First-principles data

At the DFT-r2SCAN level, post-perovskite Fe2O3 ((010) biaxial strain, ε = -2.4%) shows a net magnetization of 1.95 μB per atom. As measured, unstrained Fe2O3 (γ) has a saturation moment per atom of 0.48 μB (0 K).